Task: estimate the PBE0-D3(BJ)/SMD//B3LYP-D4 result for Si-Si bond cleavage in SiH2(SiH3)-SiH3 (a cluster model of silicon) by F⁻ in aqueous solution (plus 6 explicit H2O, etchant conc. 1 M, proceeding associatively) (remark: this method missed its lab check; the change with temperature is unreliable).
Answer: log10 of the Eyring rate per bond in s⁻¹ (80 °C, 1 mol/L of etchant) -4.6